HSE gives Sc$_{2}$N in No. 164 a formation energy of -1.33 eV per atom.
r²SCAN gives NiRhW$_{2}$ in No. 25 a formation energy of -0.02 eV per atom.
vdW-DF-cx gives Li$_{2}$NaAs in No. 225 a formation energy of -0.63 eV per atom.
SCAN+rVV10 gives SnAl$_{2}$SrSi in No. 107 a formation energy of -0.26 eV per atom.